DFT results

At the PBE level, the (001) surface of Sr2FeO4 (space group I4/mmm) (18.7 Å film) shows a WF of 2.49 eV.
According to PBEsol, CuCdGe (space group Ima2, No. 46) has a unit-cell parameter a of 5.062 Å, a b-axis lattice constant of 6.344 Å and a c lattice constant of 6.172 Å.
At the LDA level, the (010) face of SnGeSi (space group Cm, No. 8) (hydrogen-terminated film, 8.4 Å thick) shows a valence band maximum below the vacuum level of 4.77 eV.
According to PBE, a neutral missing Ti atom (site 3 of 3) in SnTi5N6 (space group C2/m, No. 12) (cell size N_atoms = 24) has a DOS within ~0.4 eV of EF of 0.373 states/eV per atom.
At the rev-vdW-DF2 level, a sheet of ordered Ti0.5Zr0.5Te2 (space group P2/m, No. 10) (1 monolayer) (remark: doubtful: the k-mesh, or the interpolation on it, may be too coarse) shows a DOS within ~0.2 eV of EF of 0.323 states/eV per atom.
At the PBE level, the (100) face of TiSi (space group Cmmm, No. 65) (thickness t = 7.2 Å) shows a DOS within ~0.2 eV of EF of 0.681 states/eV per atom.
At the PBE level, the (100) face of Ga3Ta2 (space group P4/m, No. 83) (thickness t = 9.6 Å) shows a WF of 4.18 eV.
At the PBE level, AlIn2P2Sb (space group Imm2, No. 44) (remark: doubtful: it includes the strain energy of another functional's geometry) shows a formation energy per atom of -0.21 eV per atom.
At the PBE0@PBE level, the (100) face of ordered Cd0.8Hg0.2Te (space group I-4, No. 82) (thickness t = 5.1 Å) shows an E_vac − E_CBM of 3.13 eV.
At the MACE-MPA-0 (machine-learned potential) level, a neutral missing Fe atom in FeCo (space group P21/m, No. 11) (supercell of 32 atoms, under iron-rich conditions) shows a formation energy of 1.81 eV.
At the PBE level, neutral Si on the Ge site (3-fold site) in SnSi3C2Ge2 (space group P3m1, No. 156) (32-atom cell, chemical potentials of the pure elements) shows a formation energy of -0.16 eV.
According to r²SCAN+SOC, Al substituting for Si (next to 2 Co and 2 Ni) in CoNi2Si6 (space group Immm) (1 in 24) (remark: doubtful: it includes the strain energy of another functional's geometry) has an energy of substitution of -0.43 eV.
At the r2SCAN level, a Ni substitutional on Cr in O3-type CrNaS2 (space group R-3m, No. 166) (1/7 substitution) shows a total spin magnetic moment of the cell of 19 μ_B and a highest spin magnetic moment among all atomic sites of 3.013 μ_B.
At the PBEsol level, a neutral Ga-on-As antisite (site 2 of 2) in Ga3AlP2As2 (space group P3m1) (32-atom cell, from the pure elements) (remark: doubtful) shows a formation energy of 1.57 eV.
At the r2SCAN level, ZnMgAg (space group Cmcm, No. 63) shows a ρ of 6.149 g/cc, a mean nearest-neighbour (NN) spacing of 2.617 Å, a b-axis lattice constant of 8.755 Å, a c lattice constant of 7.739 Å, an average distance from Zn to its 6 nearest neighbors of 2.603 Å and an average distance from Mg to its 6 nearest neighbors of 2.761 Å.
At the HSE06 level, the (001) surface of ZnWO4 (space group P2/c) (10.0 Å film) shows a theoretical band-gap energy of 4.70 eV.
At the LAK level, the neutral Cu interstitial in MgTe (space group F-43m, No. 216) (supercell of 32 atoms, under magnesium-rich conditions) (remark: doubtful: it includes the strain energy of another functional's geometry) shows a formation energy of 2.84 eV.
At the PBEsol level, neutral Ti on the Ge site in GeTiO4 (space group F-43m, No. 216) (24-atom cell, chemical potentials of the pure elements) shows a formation energy of -4.19 eV.
At the PET-OMat-S (machine-learned potential) level, NbMnAs2 (space group P-3m1, No. 164) shows a volume of 17.0 Å³ per atom.
At the LDA level, a neutral missing As atom in luzonite-type In0.75Ga0.25As (space group P-43m, No. 215) (cell size N_atoms = 32) shows a mean radial displacement of the defect's first coordination shell (positive outward) of -0.219 Å and a largest atomic shift in the host crystal of 0.474 Å.
At the PBE+D4 level, the (100) face of θ-Al2O3 (space group C2/m, No. 12) (thickness t = 11.6 Å) shows a valence band maximum below the vacuum level of 6.93 eV.
At the PET-MAD-S 1.6 (machine-learned potential) level, SnSi2C3 (space group Imm2, No. 44) shows a formation energy per atom of 0.08 eV per atom.
According to LDA, InGaSbAs (space group R3m) (remark: doubtful: it includes the strain energy of another functional's geometry) has a formation energy per atom of -0.17 eV per atom.
According to HSE06@PBE, the (110) face of TlCsClI (space group P4mm, No. 99) (thickness t = 10.5 Å) has a theoretical band-gap energy of 3.59 eV.
At the MACE-MPA-0 (machine-learned potential) level, NaLiTaNbO6 (space group R3) shows a G_VRH of 36.11 GPa, a VRH Young's modulus of 93.25 GPa, an elastic stiffness c11 of 183.7 GPa, an elastic stiffness c12 of 85.49 GPa, an elastic stiffness c13 of 19.62 GPa and an elastic stiffness c33 of 105.0 GPa.
According to HSE06@PBE, a neutral Ga-on-In antisite in InGaAl2O6 (space group R3) (40-atom cell) has a theoretical widest band gap in the vicinity of the Fermi level of 4.927 eV and a theoretical gap between the highest occupied and lowest unoccupied levels of 4.927 eV.
According to PBEsol, the (100) face of CuLaOSe (space group P4/nmm, No. 129) (thickness t = 6.0 Å) has a specific surface energy of 0.85 J/m^2.
According to rVV10, a Bi substitutional on Sn in ordered Sn0.5Ge0.5Te (space group Pmn21, No. 31) (25% Bi doping) has a unit-cell parameter a of 4.365 Å, a b-axis lattice constant of 12.31 Å, a c lattice constant of 4.715 Å, a mean distance between the dopant and its 3 nearest neighbours of 3.086 Å and a relative change in volume per atom of -0.898 %.
According to optB88-vdW, the neutral C self-interstitial in NbHf2CN2 (space group P3m1, No. 156) (cell size N_atoms = 24) has a DOS within ~0.4 eV of EF of 0.288 states/eV per atom.
As measured, MgSiO3 (enstatite, Pbca) has a band gap of 8.8 eV (300 K, normal-incidence specular reflectance). At the HSE06@PBE level, MgSiO3 (space group Pnma, No. 62) shows a theoretical direct band gap of 7.514 eV.
At the rev-vdW-DF2 level, a (010) film of HfZrO4 (about 10 Å thick (on the ordered crystal's own axes), with S for the outermost O) shows an E_vac − E_CBM of 4.89 eV.
According to r2SCAN, a neutral missing Ge atom (site 3 of 5) in ordered Sn0.125Ge0.875 (space group Amm2, No. 38) (cell size N_atoms = 32) has a DOS within ~0.4 eV of EF of 0.144 states/eV per atom.